Computed values

crystal  symmetry  case  functional  result
orthorhombic ZnAlCrS4  Imma  -  r²SCAN  magnetic moment 0.00 μB per atom
trigonal Pb4Zr9N6  P-3m1  -  r²SCAN  mean atomic volume 16.9 Å3/atom
Li3Sr2SbO6  Fddd  -  r²SCAN  enthalpy of formation -2.28 eV atom⁻¹
PoO(TeO3)  Pca21  carriers: electrons  HSE  minimum eigenvalue of the electron effective mass tensor at the HSE06 level 0.37 mₑ; effective mass m* of electrons along the axis of largest mass from the HSE06 hybrid functional 1.07 mₑ; assured HSE06 electron DOS effective mass 0.60 mₑ; HSE06 conduction-band complexity factor 1.1; assured Fermi surface complexity factor for electrons from HSE06 1.1; smallest HSE06-calculated vertical energy difference between the electron band and the next band near the CB edge 0.47 eV
orthorhombic InGaAs2  Pna2_1  -  r²SCAN  enthalpy of formation -0.41 eV atom⁻¹
monoclinic Ca2MoTc2O12  C2/c  -  r²SCAN  magnetic moment 0.00 μB per atom
tetragonal CuAlI4  I-4  Zn on the Al site (Zn(Al))  the study of a defect (r²SCAN, against HSE06's band edges)  defect formation energy E_f (EF at midgap, most favorable chemical potentials) 0.13 eV
hexagonal RhIr  P-6m2  spin-paired calculation  r²SCAN  calculated band gap 0.00 eV